Computed values

Crystal	System	Method	Remark	Transition-state level, with the zero of energy at the separated reactants [eV]	Transition-state energy relative to the adsorbed state [eV]	ΔE‡ shift of the TS level by the inhibitor (inhibited − uninhibited, best site on each) [eV]
amorphous HfO2 with 6.7 OH per nm²	reaction O-H* + Hf(NMe2)4 → O-Hf(NMe2)3* + HNMe2 (Hf(NMe2)4 = tetrakis(dimethylamido)hafnium) at a full inhibitor layer of hexamethyldisilazane (bound by SiMe3(NHSiMe3) + H* → SiC3H9* + SiC3H11N; 2.5 per nm²), 1.19 nm² cell	rev-vdW-DF2//r2SCAN+rVV10	not checked against measurements; one patch of a glass that a learned potential made; the top may be a constrained point on the way into the layer	0.90	1.59	2.57